First-principles data

With r2SCAN, we obtain for the Mössbauer hyperfine parameters of 193Ir in Ca₃Ir₂Sn₄ (C2/m, No. 12) a nuclear quadrupole splitting of Ir of 2.73 mm/s, an iridium electric field gradient (V_zz) of 17.5 ×10²¹ V/m² and a η_Q(Ir) of 0.26.

Calculations on MnPdTe₂ (R3m, No. 160) with r2SCAN + SOC yield a Mn orbital moment for magnetization along the c axis of 0.026 μ_B, a local orbital moment on Mn for spin quantisation along the a axis of 0.041 μ_B and a local orbital moment on Pd for spin quantisation along the a axis of 0.012 μ_B.

Calculations on Co₂Ni₂Pt (C2/m, No. 12) with r2SCAN + SOC yield a magnetocrystalline anisotropy K of 0.70 MJ/m³, a magnetocrystalline anisotropy energy of 0.064 meV per magnetic atom, an anisotropy field of 1.6 T, a magnetic hardness parameter of 0.83 and a theoretical maximum energy product of 255 kJ/m³.

Calculations on the 193Ir Mössbauer spectrum of MgIr4Si6 (I-42m) with r2SCAN yield a nuclear quadrupole splitting of Ir of -0.84 mm/s, an iridium electric field gradient (V_zz) of -5.08 ×10²¹ V/m² and a η_Q(Ir) of 0.70.

With r2SCAN, we obtain for the Mössbauer hyperfine parameters of 197Au in Y₃Mg₃CuAuGa (P6̄, No. 174) a nuclear quadrupole splitting of Au of 2.58 mm/s, a gold electric field gradient (V_zz) of 24.4 ×10²¹ V/m² and a η_Q(Au) of 0.00.

With r2SCAN+rVV10, we obtain for Ba₆PdP₂ (C2/m, No. 12) an energy above the ground-state hull of 37 meV/atom, an atomisation energy per atom of 3.58 eV per atom, a Fermi-level density of states of 0.31 per eV per atom, a bare electronic specific heat coefficient γ of 6.48 mJ/(mol K²) and a mass density of 3.84 g/cm^3.

With r2SCAN + SOC, we obtain for manganese bromide (MnBr₂) (R3̄m, No. 166) a Mn orbital moment for magnetization along the c axis of 0.012 μ_B, a Br orbital moment for magnetization along the c axis of 0.002 μ_B, a local orbital moment on Mn for spin quantisation along the a axis of 0.012 μ_B and a local orbital moment on Br for spin quantisation along the a axis of 0.003 μ_B.

With r2SCAN, we obtain for Ti₃Pd₄Sb₄ (I4̄2m, No. 121) (remark: signs depend on the cell's orientation) a 63 component of the linear electro-optic tensor r of -0.04 pm/V and a 41 component of the linear electro-optic tensor r of 0.02 pm/V.